Computed values

Q: What does B3PW91 give for Mg6TeS5 [#8] (remark: doubtful: it includes the strain energy of another functional's geometry)?
A: The mixing energy relative to MgTe and MgS in the R-3m structure is 7.744 meV per atom.